MoS7F48 in Im-3m was studied in rev-vdW-DF2, where its magnetic moment equals 0.00 Bohr magnetons per atom. Within r²SCAN, CrMn₆SnN₂ (chromium manganese tin nitride) in P4/mmm, No. 123 is found to have a magnetic moment of 0.46 Bohr magnetons per atom. Within HSE, Mg3HgO4 in Pmn21 is found to have a magnetic moment of 0.00 Bohr magnetons per atom. Within r2SCAN+rVV10, Cs₄AuCl₃ (cesium gold chloride) in P4/mmm, No. 123 is found to have a magnetic moment of 0.00 Bohr magnetons per atom. Within r2SCAN+U+rVV10, Mg4NiO4(OH)2 in R-3m (remark: the magnetic order is undecided) is found to have a magnetic moment of 0.15 Bohr magnetons per atom. PbAl2O4 in Ama2 was studied in HSE, where its magnetic moment equals 0.00 Bohr magnetons per atom. NbPd₆Au₅ intermetallic in Cmmm, No. 65 was studied in r²SCAN, where its magnetic moment equals 0.00 Bohr magnetons per atom. Within r²SCAN, NiCaSiN in P4/nmm, No. 129 is found to have a magnetic moment of 0.00 Bohr magnetons per atom. Ca2Sn in Pnma was studied in r²SCAN, where its magnetic moment equals 0.00 Bohr magnetons per atom. Within r2SCAN+U, rhodonite (Mn₄CaSi₅O₁₅) is found to have a magnetic moment of 0.00 Bohr magnetons per atom. Within r²SCAN, Ru₂CaB₂O in I4/mmm, No. 139 is found to have a magnetic moment of 0.00 Bohr magnetons per atom. PdTe₅ (palladium telluride) in P2/m, No. 10 was studied in r²SCAN, where its magnetic moment equals 0.00 Bohr magnetons per atom.